DFT results

BLYP predicts that LuAl3 in P63/mmc has a density of states within about 0.2 eV of the Fermi level of 0.363 states/eV per atom.
r2SCAN+rVV10 gives Ge$_5$PbSi$_3$Sn in P1 (remark: doubtful: it includes the strain energy of another functional's geometry) a formation energy of 0.1 eV per atom.
r²SCAN predicts that a neutral Zr vacancy (site 2 of 2) in Zr3TaC4 in R-3m (32-atom cell) has a density of states within about 0.4 eV of the Fermi level of 0.254 states/eV per atom.
PET-OMAD-S (machine-learned potential) gives a (11$\bar{2}$0)-oriented C$_2$GeSi surface in R3m (6.4 Å film) a surface energy of 2.0 J/m².
r2SCAN+SOC gives CHfNZr in P4/mmm a density of states within about 0.4 eV of the Fermi level of 0.213 states/eV per atom.
PET-OMat-S (machine-learned potential) gives GeMg$_6$SiSn in Imm2 a transverse speed of sound in a polycrystal of 3.350 km/s and an elastic Debye temperature of 385.9 K.
GGA-PBEsol gives the $\mathrm{In_{Sn}}$ defect (4-fold site) in N$_4$Sn$_3$ in I4$_1$/amd (1 in 12) (remark: doubtful: the run may have ended in a false, metastable or unconverged electronic or spin state) a net spin moment of the cell of 0.000 μB and a largest spin moment on one atom of 0.000 μB.
r2SCAN+SOC gives a (11$\bar{2}$0)-oriented Al$_2$ILa$_2$ surface in P6$_3$/mmc (8.7 Å film) (remark: doubtful: it includes the strain energy of another functional's geometry) a surface energy of 0.9 J/m².